Calculated properties

| Compound | Space group | Case | Theory | Result |
|---|---|---|---|---|
| monoclinic Pt3Co7Fe2 | Cm | at the lattice parameters of Fe2Co7Ni3 | HSE12s | average DOS within approximately ±0.4 eV of the Fermi level 0.285 states/eV per atom; spin polarization near the Fermi level -30.98 %; maximum spin magnetic moment on a single atom 3.407 Bohr magnetons |
| ZnCuSn2O6 | R3 | - | r2SCAN | average DOS within approximately ±0.2 eV of the Fermi level 0.462 states/eV per atom; spin polarization near the Fermi level -100 %; maximum spin magnetic moment on a single atom 0.654 Bohr magnetons |
| GeSb4Se7 | P-3m1 | at 2 GPa | vdW-DF-cx | average volume per atom 25 Å³ per atom |
| cubic Pd12W | Im-3 | - | EAM (force field) | bulk modulus B0 182 GPa |